Calculated properties

At the LAK on r2SCAN geometries level, an In atom (bonded to 6 O; 2.93 Å from the defect) at an O vacancy holding two H (charge +2; as one H on metal and a hydroxyl; the missing O was bonded to 4 In; nearest metals In at 2.1 Å, In at 2.3 Å, In at 2.3 Å, In at 2.7 Å and Zn at 3.7 Å) in In-Zn-O in the amorphous phase (In:Zn at. ratio 2:1) (remark: such values missed their lab check, which had only other elements; a learned potential made the glass) shows a quadrupole coupling constant C_Q of ¹¹⁵In of -205 MHz.

At the DFT (r2SCAN) level, an In atom (bonded to 5 O; to 6 O without the defect; 2.35 Å from the defect) at an O vacancy (charge +2; the missing O was bonded to 2 In and 2 Zn; nearest metals Zn at 2.2 Å, In at 2.3 Å, In at 2.5 Å, Zn at 2.5 Å and In at 3.4 Å) in amorphous In-Ga-Zn-O (In:Ga:Zn = 10:1:1) (remark: such values missed their lab check, which had only other elements; a learned potential made the glass) shows a quadrupole coupling constant C_Q of ¹¹⁵In of 246 MHz and an EFG asymmetry parameter η of 0.86.

At the LAK on r2SCAN geometries level, an In atom (bonded to 4 O at 2.01 to 2.15 Å) in In-Ga-O in the amorphous phase (In:Ga at. ratio 1:1) (pristine structure from quench run 6) (remark: such values missed their lab check, which had only other elements; a learned potential made the glass) shows a quadrupole coupling constant C_Q of ¹¹⁵In of 324 MHz.

At the DFT (r2SCAN) level, an In atom (bonded to 4 O; to 6 O without the defect; 2.62 Å from the defect) at an O vacancy holding one H (charge +1; as H on metal; the missing O was bonded to 4 In; nearest metals In at 2.1 Å, In at 2.3 Å, In at 2.5 Å, In at 2.6 Å and Ga at 3.3 Å) in amorphous In-Ga-Zn oxide (In:Ga:Zn = 4:1:1) (remark: such values missed their lab check, which had only other elements; a learned potential made the glass) shows a quadrupole coupling constant C_Q of ¹¹⁵In of -248 MHz and an EFG asymmetry parameter η of 0.47.

According to LAK on r2SCAN geometries, an In atom (bonded to 5 O; to 6 O without the defect; 3.38 Å from the defect) at interstitial H (charge -1; as a hydroxyl; nearest metals In at 2.3 Å, In at 2.4 Å, In at 2.7 Å, In at 2.9 Å and In at 2.9 Å) in In-Ga-O in the amorphous phase (In:Ga at. ratio 3:1) (remark: such values missed their lab check, which had only other elements; a learned potential made the glass; metals trap two of the electrons, and in HSE06 such forms are almost never as stable as charge +1) has a quadrupole coupling constant C_Q of ¹¹⁵In of 185 MHz.

According to DFT (r2SCAN), an In atom (bonded to 5 O; 3.42 Å from the defect) at an O vacancy with one H 2.5 Å away (charge -1; as H on metal; the missing O was bonded to 3 In; the metals nearest to the vacant site are In at 1.7 Å, In at 2.0 Å, In at 2.5 Å, In at 3.3 Å and In at 4.0 Å) in In2O3 with an amorphous structure (remark: such values missed their lab check, which had only other elements; a learned potential made the glass; it may ionize in a larger cell; metals trap two of the electrons, and in HSE06 such forms are almost never as stable as charge +1) has a quadrupole coupling constant C_Q of ¹¹⁵In of 314 MHz and an EFG asymmetry parameter η of 0.76.

At the LAK on r2SCAN geometries level, an In atom (bonded to 6 O at 2.11 to 2.41 Å) in amorphous In-Ga-Zn-O (In:Ga:Zn = 3:1:1) (pristine structure from quench run 7) (remark: such values missed their lab check, which had only other elements; a learned potential made the glass) shows a quadrupole coupling constant C_Q of ¹¹⁵In of -198 MHz.

At the DFT (r2SCAN) level, an In atom (bonded to 5 O; 2.62 Å from the defect) at interstitial H (charge +1; as a hydroxyl; nearest metals In at 2.6 Å, Ga at 2.6 Å, In at 2.7 Å, In at 2.8 Å and In at 3.5 Å) in In-Ga-O in the amorphous phase (In:Ga at. ratio 2:1) (remark: such values missed their lab check, which had only other elements; a learned potential made the glass) shows a quadrupole coupling constant C_Q of ¹¹⁵In of 305 MHz and an EFG asymmetry parameter η of 0.52.

According to HSE06 on r2SCAN geometries, an In atom (neighbours O at 2.05, 2.08, 2.09, 2.14 and 2.29 Å; nearest metal Ga at 3.03 Å; 2.59 Å from the defect) at an O vacancy (charge +2; the missing O was bonded to 1 In, 1 Ga and 1 Zn; nearest metals Zn at 1.8 Å, Ga at 2.0 Å, In at 2.6 Å, In at 3.3 Å and In at 3.4 Å) in amorphous In-Ga-Zn oxide (In:Ga:Zn = 3:1:2) (remark: such values missed their lab check, which had only other elements; a learned potential made the glass; the structure isn't a minimum in HSE06) has a quadrupole coupling constant C_Q of ¹¹⁵In of 272 MHz and an EFG asymmetry parameter η of 0.37.

At the HSE06 on r2SCAN geometries level, an In atom (bonded to 6 O; 3.26 Å from the defect) at an O vacancy holding one H (charge -1; as H on metal; the missing O was bonded to 1 In and 2 Ga; nearest metals Ga at 1.9 Å, Ga at 2.0 Å, In at 2.3 Å, In at 3.0 Å and Zn at 3.5 Å) in amorphous In-Ga-Zn oxide (In:Ga:Zn = 2:1:1) (remark: such values missed their lab check, which had only other elements; a learned potential made the glass; it may ionize in a larger cell; metals trap two of the electrons, and in HSE06 such forms are almost never as stable as charge +1) shows a quadrupole coupling constant C_Q of ¹¹⁵In of -181 MHz.

At the r2SCAN with semicore states level, an In atom (bonded to 5 O at 2.05 to 2.19 Å) in amorphous In-Ga-Zn-O (In:Ga:Zn = 1:4:1) (pristine structure from quench run 8) (remark: such values missed their lab check, which had only other elements; a learned potential made the glass) shows a quadrupole coupling constant C_Q of ¹¹⁵In of 227 MHz.

According to LAK on r2SCAN geometries, an In atom (bonded to 6 O; 3.61 Å from the defect) at an O vacancy (charge +2; the missing O was bonded to 2 In, 1 Ga and 1 Zn; nearest metals In at 2.3 Å, In at 2.3 Å, Ga at 2.3 Å, Zn at 2.4 Å and Ga at 3.6 Å) in amorphous In-Ga-Zn-O (In:Ga:Zn = 3:2:1) (remark: such values missed their lab check, which had only other elements; a learned potential made the glass; includes a lasting rearrangement of the glass) has a quadrupole coupling constant C_Q of ¹¹⁵In of 216 MHz.

At the HSE06 on r2SCAN geometries level, an In atom (bonded to 5 O; 3.78 Å from the defect) at an O vacancy holding one H (charge +1; as H on metal; the missing O was bonded to 4 In; nearest metals In at 2.0 Å, In at 2.4 Å, In at 2.5 Å, In at 2.7 Å and Zn at 3.1 Å) in In-Zn-O in the amorphous phase (In:Zn at. ratio 5:1) (remark: such values missed their lab check, which had only other elements; a learned potential made the glass) shows a quadrupole coupling constant C_Q of ¹¹⁵In of -127 MHz.

At the HSE06 on r2SCAN geometries level, an In atom (bonded to 6 O; 3.48 Å from the defect) at an O vacancy with one H 3.6 Å away (charge -1; as H on metal; the missing O was bonded to 2 In and 1 Zn; the metals nearest to the vacant site are Zn at 1.4 Å, Ga at 1.5 Å, In at 2.4 Å, Zn at 2.9 Å and Zn at 3.5 Å) in a-InGaZnO4 (cooling rate 3 K/ps) (remark: such values missed their lab check, which had only other elements; a learned potential made the glass; metals trap two of the electrons, and in HSE06 such forms are almost never as stable as charge +1) shows a quadrupole coupling constant C_Q of ¹¹⁵In of -134 MHz.

At the LAK on r2SCAN geometries level, an In atom (bonded to 6 O; 3.69 Å from the defect) at an O vacancy with one H 3.7 Å away (charge -1; as H on metal; the missing O was bonded to 1 In, 1 Ga and 2 Zn; the metals nearest to the vacant site are Zn at 1.6 Å, In at 2.0 Å, In at 2.2 Å, Zn at 2.3 Å and Ga at 3.0 Å) in amorphous In-Ga-Zn oxide (In:Ga:Zn = 4:2:3) (remark: such values missed their lab check, which had only other elements; a learned potential made the glass; it may ionize in a larger cell; metals trap two of the electrons, and in HSE06 such forms are almost never as stable as charge +1; the sign means little, as η is near 1) shows a quadrupole coupling constant C_Q of ¹¹⁵In of 102 MHz.

At the LAK on r2SCAN geometries level, an In atom (bonded to 6 O at 2.12 to 2.61 Å) in amorphous In-Ga-Zn-O (In:Ga:Zn = 1:2:1) (pristine structure from quench run 7) (remark: such values missed their lab check, which had only other elements; a learned potential made the glass) shows a quadrupole coupling constant C_Q of ¹¹⁵In of 308 MHz.